First-principles data

Within r²SCAN+U, RhCuO<sub>2</sub> in P6<sub>3</sub>/mmc, no. 194 (temperature: 300) is found to have a largest principal value of the r2SCAN+U BTE lattice thermal conductivity tensor at room temperature of 81.60 W/(m·K), an average κ<sub>L</sub> at room temperature without isotope scattering (r2SCAN+U, phonon BTE) of 83.91 W/(m·K), a four-phonon scattering fraction for heat-carrying modes at room temperature from the Boltzmann transport equation with r2SCAN+U of 14.2 %, a phonon mean free path at 50% cumulative lattice thermal conductivity at room temperature (BTE, r2SCAN+U) of 103.9 nm, a lattice thermal conductivity along the a axis at room temperature from the Boltzmann transport equation with r2SCAN+U of 81.60 W/(m·K) and a lattice thermal conductivity along the b axis at room temperature (BTE, r2SCAN+U) of 81.60 W/(m·K). AlGa<sub>2</sub>N<sub>3</sub> in P3m1, no. 156 (temperature: 300) was studied in r²SCAN, where its lattice thermal conductivity along the most conductive direction at room temperature (BTE, r2SCAN) equals 148.27 W/(m·K), its Tr(κ<sub>L</sub>)/3 of the isotopically pure material at room temperature (BTE, r2SCAN functional) equals 138.04 W/(m·K), its fractional four-phonon contribution to the inverse lifetime of heat-carrying phonons at room temperature from Boltzmann transport theory at the r2SCAN level equals 3.7 %, its Λ<sub>50</sub> at room temperature (phonon BTE, r2SCAN) equals 168.4 nm, its κ<sub>lat</sub> along the a axis at room temperature from the phonon Boltzmann equation in r2SCAN equals 148.27 W/(m·K) and its κ<sub>L</sub> along b at room temperature (r2SCAN, phonon BTE) equals 148.27 W/(m·K).